{"compound": "Rb2HgS2", "space_group": "I4/mmm", "method": "r2SCAN+rVV10", "remark": "without LO-TO splitting", "highest Γ-point phonon frequency [cm^-1]": 378}
{"compound": "CrS", "space_group": "C2/c", "method": "r2SCAN", "electron density-of-states effective mass [m0]": 0.79, "lightest principal electron mass [m0]": 0.24, "electron effective mass in the heaviest direction [m0]": 1.12, "energy separation to the next conduction band at the CBM [eV]": 0.68, "density of states effective mass of holes mdh [m0]": 3.31, "minimum eigenvalue of the hole effective-mass tensor [m0]": 0.64}
{"compound": "BaAl2Si2O8", "space_group": "P-3", "method": "HSE06", "calculated band gap [eV]": 6.71}
{"compound": "SiHF", "space_group": "Pnma", "method": "the Bethe-Salpeter equation (on r2SCAN's bands)", "S1 exciton binding energy (BSE) [eV]": 1.024, "first bright exciton energy above S1 [meV]": 0.000, "total oscillator strength density of the lowest-lying bright exciton [per nm³]": 3.68, "first bright exciton's oscillator strength in its most strongly absorbed polarisation [per nm³]": 11.0, "ΔEST [meV]": 351.8}
{"compound": "LiTi3N4", "space_group": "Cmmm", "method": "PBEsol, quasi-harmonic to first order", "PBEsol coefficient of linear thermal expansion (CLTE) at room temperature, averaged over the three axes [ppm/K]": 9.5, "average αL (PBEsol, 300–1000 K) [ppm/K]": 11.4, "thermodynamic Gruneisen parameter γth from PBEsol at room temperature": 2.03}
{"compound": "LiCa2ScSe4", "space_group": "Cmmm", "method": "r2SCAN+rVV10", "density [g/cm3]": 3.94, "ΔE vs. competing phases [meV atom⁻¹]": 43, "E_coh per atom [eV/atom]": 4.68}
{"compound": "Zr2MoPd", "space_group": "P4/mmm", "method": "r2SCAN", "average volume per atom [Å³ per atom]": 18.6}
{"compound": "Th2Ni2SnBi", "space_group": "P-4m2", "method": "isotropic Eliashberg theory in PBEsol", "superconducting critical temperature Tc from the isotropic Eliashberg equations [K]": 0.3}
{"compound": "La3Si3H2", "space_group": "Cmcm", "method": "r2SCAN+rVV10", "remark": "the magnetic order is undecided", "max. atomic moment [μ_B]": 0.21, "magnetization [T]": 0.05, "magnitude of the spin polarisation of the Fermi-level density of states [%]": 7, "ferromagnetic stabilization energy relative to the lowest competing magnetic order [meV per magnetic atom]": 0.3}
{"compound": "TiCrP", "space_group": "P-62m", "method": "r2SCAN", "density [g/cm3]": 5.72, "ΔE vs. competing phases [meV atom⁻¹]": -62, "E_coh per atom [eV/atom]": 4.79, "D(EF) [per eV per atom]": 0.40}
{"compound": "Ba4PtGa2", "space_group": "P-3m1", "system": "wavelength: 633, thickness: 10", "method": "r2SCAN", "CIELAB chroma C*ab": 12, "α_sol (flat surface) [%]": 53, "visible light transmission (VLT) at 10 nm film thickness [%]": 45, "width of the energy window where the principal components of Re ε differ in sign [eV]": 0.00, "reflectivity difference ΔR between polarisations at λ = 633 nm [points]": 12}
{"compound": "NaSrSb", "space_group": "P-62m", "method": "r2SCAN", "total magnetic moment per atom [Bohr magnetons per atom]": 0.00}
{"compound": "BaAuPb", "space_group": "P-6m2", "method": "LDA", "total magnetic moment per atom [Bohr magnetons per atom]": 0.00}
{"compound": "GaGeS", "space_group": "R-3m", "method": "r2SCAN+D4", "minimum energy spacing between the highest and second-highest valence bands near the band edge [eV]": 0.00, "minimum eigenvalue of the hole effective-mass tensor [m0]": 0.26, "energy separation to the next band at the valence band maximum [eV]": 0.00, "hole effective mass averaged in the layer plane [m0]": 0.26}
{"compound": "Cs3LiAg2Te3", "space_group": "Amm2", "method": "r2SCAN+rVV10", "total magnetic moment per atom [Bohr magnetons per atom]": 0.00}
{"compound": "orthorhombic YPdAl", "method": "r2SCAN", "RMS Fermi velocity vF,rms [10⁵ m/s]": 4.52}